DFT results

- tetragonal HfPbSi2O8 (I-4m2): DFT (PBEsol) bulk modulus 189 GPa